First-principles data

Tl2NpW3O12 (R-3m, no. 166)
functional: r2SCAN+U
unsigned on-site spin magnetic moment (Np, w/ SOC): 2.45 μ_B

Sc2Hf3Co2 (C2/m, no. 12)
functional: DFT-r2SCAN
unsigned on-site spin magnetic moment (Co, w/ SOC): 0.96 μ_B